Compound, Space group, Case, Theory, Mean outward shift of the defect site's first shell of neighbours [Å], Largest shift of a host atom [Å]
CHf₃N₄Nb₂, R3̄m, "neutral point defect Nb(Hf) (site 2 of 2), 40-atom supercell", PBEsol, 0.030, 0.065
AlCo₂Ti, P4/mmm, "neutral point defect Co(Ti), 32-atom supercell", PBEsol, -0.018, 0.101
silver thioarsenite (Ag₃AsS₃), R3c, "neutral point defect Va(Ag), 28-atom supercell", PBEsol, -0.117, 1.385
titanium carbide (TiC), R3̄m, "neutral point defect Va(Ti), 32-atom supercell at +3% (111) epitaxial strain", PBEsol, 0.071, 0.072